{"formula": "ThCr2Si2-type BaCu2S2", "xc": "DFT-PBE", "magnetic moment [μB per atom]": 0.00}
{"formula": "LiAgV2Cl6", "sg": "R3", "xc": "r2SCAN+U", "density [g/cm³]": 3.37}
{"formula": "Os2TaGa", "sg": "Fm-3m", "xc": "DFT-PBE", "volume [Å³ per atom]": 15.2}
{"formula": "trirutile Fe2TeO6", "xc": "r2SCAN+U+rVV10", "formation energy [eV per atom]": -1.52}
{"formula": "LiCrVTe3", "sg": "R3c", "xc": "r2SCAN+rVV10", "density [g/cm³]": 6.04, "cohesive energy [eV/atom]": 3.65, "states at Fermi level [per eV per atom]": 0.147}
{"formula": "Rb4Fe10O17", "sg": "R3", "xc": "DFT-r2SCAN", "volume [Å³ per atom]": 12.2}
{"formula": "Y2Ni3", "sg": "Cmce", "xc": "DFT-r2SCAN", "bulk modulus [GPa]": 106}
{"formula": "Zintl phase NaTl", "xc": "DFT-PBEsol", "formation energy [eV per atom]": -0.13, "experimental value": "formation enthalpy = -33.08 kJ/mol (298 K)"}
{"formula": "TlMgGaO4", "sg": "R3m", "xc": "DFT-r2SCAN", "density [g/cm³]": 7.05, "energy above competing phases [meV/atom]": 40, "cohesive energy [eV/atom]": 4.43}
{"formula": "B8O11Cl2", "sg": "Cmc21", "xc": "r2SCAN+rVV10", "formation energy [eV per atom]": -2.38}
{"formula": "AsO2Cl3", "sg": "P-1", "xc": "r2SCAN+D4", "density [g/cm³]": 2.70, "energy above competing phases [meV/atom]": 172}
{"formula": "Eu(N3)F", "sg": "Cmcm", "xc": "DFT-r2SCAN", "volume [Å³ per atom]": 16.2}
{"formula": "AlB4O6N", "sg": "P63mc", "xc": "DD-r2SCANH", "excess of the least direct gap over the band gap by DD-r2SCANH [eV]": 0.08}
{"formula": "Na2ThF6", "sg": "Immm", "xc": "DFT-HSE06", "calculated least direct gap [eV]": 8.97}
{"formula": "TaB3", "sg": "C2/m", "xc": "DFT-r2SCAN", "density [g/cm³]": 10.35, "energy above competing phases [meV/atom]": 130, "cohesive energy [eV/atom]": 7.11, "states at Fermi level [per eV per atom]": 0.19}
{"formula": "Cs2PdBi2", "sg": "Cmcm", "xc": "DFT-r2SCAN", "density [g/cm³]": 6.28, "energy above competing phases [meV/atom]": -50, "cohesive energy [eV/atom]": 2.52}